According to DFT-r2SCAN, Bi replacing Zr (site 1 of 2) in SnZr$_4$S$_8$ [R-3m] (sublattice concentration 1/8) has a unit-cell edge length a of 7.418 Å, a c of 20.46 Å, a doped-site bond distance d$_{avg}$, averaged over the 6 nearest neighbours of 2.734 Å and a lattice volume change on a per-atom basis of 3.352 %.
At the DFT-r2SCAN level, Zn$_4$Mg$_2$SeTe$_5$ [P3m1] shows a unit-cell edge length a of 4.335 Å and a c of 21.56 Å.
According to DFT-r2SCAN, Nb substituting for Zr in Zr2TiIn [P4/mmm] (1 in 16) has a unit-cell edge length a of 4.365 Å, a c of 4.346 Å, a doped-site bond distance d$_{avg}$, averaged over the 12 nearest neighbours of 3.045 Å and a lattice volume change on a per-atom basis of -0.828 %.
At the DFT-PBEsol level, a two-dimensional crystal of VZr$_2$Te$_6$ shows a unit-cell edge length a of 3.743 Å, a unit cell dimension b of 19.52 Å and a thickness excluding van der Waals radii of 3.699 Å.
According to DFT-r2SCAN, Zr6IrSn2 [P-62m] has a unit-cell edge length a of 8.024 Å and a c of 3.553 Å.
According to DFT-r2SCAN, O replacing F in rutile NiF$_2$ [P4$_2$/mnm] (sublattice concentration 1/16) has a unit-cell edge length a of 4.627 Å, a c of 3.041 Å and a lattice volume change on a per-atom basis of -1.589 %.
At the DFT-r2SCAN level, Sn replacing As (next to 3 Al and 1 In) in Al$_4$In$_2$As$_3$Sb$_3$ [P1] (sublattice concentration 1/6) shows a unit-cell edge length a of 4.317 Å, a unit cell dimension b of 7.418 Å, a c of 11.47 Å, a doped-site bond distance d$_{avg}$, averaged over the 4 nearest neighbours of 2.688 Å and a lattice volume change on a per-atom basis of 2.039 %.
According to DFT-PBEsol, Ba2TaO4 [I4/mmm] has a unit-cell edge length a of 4.063 Å and a c of 13.28 Å.
According to DFT-r2SCAN, Ga replacing Si (3-fold site) in Cu$_4$Hf$_3$Si$_4$ [C2/m] (sublattice concentration 1/12) has a unit-cell edge length a of 7.441 Å, a unit cell dimension b of 12.96 Å, a c of 3.906 Å, a doped-site bond distance d$_{avg}$, averaged over the 3 nearest neighbours of 2.410 Å and a lattice volume change on a per-atom basis of 0.506 %.
At the DFT-r2SCAN level, HfNbCN [P3m1] shows a unit-cell edge length a of 3.122 Å, a c of 10.85 Å, a density of 10.79 g/cm3, an average nearest-neighbour interatomic distance of 2.234 Å and a shortest interatomic distance d$_{min}$ of 2.216 Å.
At the DFT-HSE06 level, a two-dimensional crystal of GeTe shows a unit-cell edge length a of 3.910 Å and a thickness excluding van der Waals radii of 1.539 Å.
According to DFT-PBEsol, rock-salt NdN has a unit-cell edge length a of 4.977 Å, a density of 8.526 g/cm3, an average nearest-neighbour interatomic distance of 2.489 Å and a shortest interatomic distance d$_{min}$ of 2.489 Å. Experiment gives it a = 5.14 Å (NaCl type, structure type probable) and a density of 7.693 g/cm³ (X-ray).